DFT results

Q: What does r²SCAN give for an O atom (bonded to 1 In and 2 Ga; 2.95 Å from the defect) at interstitial H (charge -1; as a hydroxyl; nearest metals Zn at 2.5 Å, Ga at 2.6 Å, In at 2.8 Å, In at 2.9 Å and In at 3.0 Å) in a-In–Ga–Zn–O with cation ratio In:Ga:Zn = 2:3:1 (remark: not checked against measurements; a learned potential made the glass; metals trap two of the electrons, and in HSE06 such forms are almost never as stable as charge +1; includes a lasting rearrangement of the glass; without the cell's charged background, about 0.2 eV higher per unit of positive charge; with the core hole its sign may differ)?
A: The O 1s binding energy shift in the initial-state approximation, relative to the O mean in the pristine film is -0.10 eV and the change in the atom's initial-state O 1s binding energy on introducing the defect is -0.16 eV.

Q: What does r²SCAN give for an O atom (bonded to 1 Ga and 2 Zn; 2.39 Å from the defect) at an O vacancy (charge 0; the missing O was bonded to 2 Ga and 2 Zn; nearest metals Ga at 1.4 Å, Zn at 1.6 Å, Zn at 2.3 Å, Ga at 2.4 Å and Zn at 3.5 Å) in am-InGaZnO4 (remark: not checked against measurements; a learned potential made the glass; with the core hole its sign may differ)?
A: The O 1s binding energy shift in the initial-state approximation, relative to the O mean in the pristine film is -0.07 eV and the change in the atom's initial-state O 1s binding energy on introducing the defect is -0.45 eV.

Task: estimate the r²SCAN result for an O atom (bonded to 1 In, 1 Ga and 1 Zn; 2.99 Å from the defect) at an O vacancy holding one H (charge +1; as H on metal; the missing O was bonded to 1 In, 1 Ga and 1 Zn; nearest metals Zn at 1.7 Å, In at 2.1 Å, Ga at 2.5 Å, Ga at 3.0 Å and Zn at 3.6 Å) in amorphous In-Ga-Zn oxide (In:Ga:Zn = 2:1:1) (remark: not checked against measurements; a learned potential made the glass; includes a lasting rearrangement of the glass; without the cell's charged background, about 0.2 eV higher per unit of positive charge; with the core hole its sign may differ).
Answer: O 1s binding energy shift in the initial-state approximation, relative to the O mean in the pristine film 0.23 eV and change in the atom's initial-state O 1s binding energy on introducing the defect 0.44 eV

Q: What does r²SCAN give for an O atom (bonded to 3 In; 2.78 Å from the defect) at interstitial H (charge -1; as H on metal; nearest metals In at 1.8 Å, In at 2.0 Å, In at 3.1 Å, In at 3.4 Å and In at 3.4 Å) in am-In2O3 (remark: not checked against measurements; a learned potential made the glass; usually not the lowest form at this charge; includes a lasting rearrangement of the glass; without the cell's charged background, about 0.2 eV higher per unit of positive charge; with the core hole its sign may differ)?
A: The O 1s binding energy shift in the initial-state approximation, relative to the O mean in the pristine film is -0.09 eV and the change in the atom's initial-state O 1s binding energy on introducing the defect is 0.21 eV.